DFT results

Formula & Theory & Remark & Result \\
\hline
the gas-phase reaction SeH(OH) → SeH + OH & r2SCAN-D4//PBE0-D3(BJ) & not checked against measurements & bond dissociation enthalpy at 298 K 249.3 kJ/mol \\
one Mo atom on free-standing graphene with a divacancy whose 4 rim atoms are replaced by N and O in turn & HSE06+rVV10 on r2SCAN+rVV10 geometries & the same calculation in r2SCAN+rVV10 missed its lab check & energy relative to the free atom (at the transition state for passing through) -2.74 eV; energy relative to an adatom on the pristine sheet (at the transition state for passing through) -2.48 eV \\